- SnBr2I2 (space group #15): MGGAC directionally averaged hole effective mass (harmonic mean) 2.171 m0
- Nb-Ag compound Nb8Ag (space group #139), +1% biaxial strain in the (001) plane: GFN1-xTB (tight binding) total energy per atom referenced to zero strain 1.024 meV atom⁻¹, average in-plane stress (σxx + σyy)/2 (tensile > 0) 0.837 GPa
- Cd-Pt-Sn compound CdPtSn (space group #216): LDA (remark: without LO-TO splitting) ω_max(Γ) 149 cm-1
- Fe-Pd-Cu compound FePd2Cu (space group #123), +0.75% uniaxial strain along [001]: r2SCAN mean atomic volume 13.5 Å³/atom
- Pd-Au-Zn compound PdAu2Zn2 (space group #166): MS0 ΔHf -0.34 eV per atom
- Ir-Rh-Zn-Al compound IrRhZnAl (space group #216), -0.8% biaxial strain in the (110) plane: SevenNet-l3i5 (machine-learned potential) total energy per atom referenced to zero strain 1.618 meV atom⁻¹, average in-plane stress (σxx + σyy)/2 (tensile > 0) -2.409 GPa
- GeSi9 (space group #82): r2SCAN (remark: doubtful) CBM effective mass 0.26 m0
- AuAsTe4 (space group #12): r2SCAN ΔHf 0.02 eV per atom
- MgHg2Zn2Se5 (magnesium mercury zinc selenide) (space group #119): PBEsol (remark: without LO-TO splitting) ω_max(Γ) 309 cm-1
- Sr-Hg-Ga compound SrHg2Ga2 (space group #139): PBEsol+D3(BJ) calculated energy band gap 0.00 eV
- Cs3RbAu2P2 (space group Pm): DD-r2SCANH calculated smallest direct gap 1.812 eV
- cinnabar (mercury(II) sulfide): rev-vdW-DF2 lowest zone-centre optic mode frequency (negative when imaginary) 34.75 cm-1, average κL at 300 K 0.985 W/(m·K), κL (⊥ c, 300 K) 0.850 W/(m·K), c-axis component of the lattice thermal conductivity tensor at 300 K 1.256 W/(m·K), mean phonon thermal conductivity κph at 300 K, excluding phonon-isotope scattering 0.989 W/(m·K)
- KMg2Cd2Sb3 (space group R-3m): PBEsol arithmetic mean of the Voigt and Reuss shear moduli 17.91 GPa, VRH Young's modulus 44.80 GPa, elastic stiffness coefficient c11 69.78 GPa, elastic stiffness coefficient c12 24.90 GPa, elastic stiffness coefficient c13 12.98 GPa
- GaBAs2 (space group #160), at 7.5 GPa: M08-SO calculated energy band gap 2.67 eV
- Fr6Te2SeS (space group #143): DD-PBE0 calculated energy band gap 2.87 eV
- CsRbGe2F6 (space group #6): evGW@r2SCAN calculated smallest direct gap 7.300 eV
- TiSi2-type RuAl2, +1% biaxial strain in the (100) plane, other dimensions held: rev-vdW-DF2 total energy per atom referenced to zero strain 3.547 meV atom⁻¹, average in-plane stress (σxx + σyy)/2 (tensile > 0) 3.964 GPa
- Mg2SiO4 (space group Cmc21), at 10 GPa: r2SCAN+D3(BJ) calculated smallest direct gap 6.264 eV; vs lab value: Mg2SiO4 (forsterite, Pnma) at ambient pressure: band gap 7.8 eV
- Gd3AlC (space group Pm-3m), -1.2% biaxial strain in the (001) plane: LDA electronic DOS in a window of about ±0.2 eV centered on the Fermi energy 0.551 states/eV per atom, electron spin polarization in an energy window around EF -16.31 %, largest local spin magnetic moment μ_spin 6.934 Bohr magnetons
- BaSrNb2O6 (space group Fm-3m), at 10 GPa: HSE06 (remark: without LO-TO splitting) ω_max(Γ) 799 cm-1
- Fe-Al compound Fe7Al2 (space group #164), at 3 GPa: HSE06 electronic DOS in a window of about ±0.2 eV centered on the Fermi energy 0.304 states/eV per atom, electron spin polarization in an energy window around EF -14.91 %, largest local spin magnetic moment μ_spin 3.006 Bohr magnetons
- Mn-In compound MnIn (space group #123): TM electronic DOS in a window of about ±0.2 eV centered on the Fermi energy 0.608 states/eV per atom, avg. Fermi velocity vF 4.480 10⁵ m/s, electron spin polarization in an energy window around EF -19.86 %, largest local spin magnetic moment μ_spin 2.948 Bohr magnetons
- La6BiAsO12 (space group #148): PBEsol ⟨ε∞⟩ 5.036, long-wavelength refractive index n∞ averaged over polarisation directions 2.244, birefringence n∥ − n⊥ relative to the optic axis -0.087
- Hg3NCl3 (space group Pm): HISS+SOC calculated smallest direct gap 2.354 eV, directionally averaged hole effective mass (harmonic mean) 0.875 m0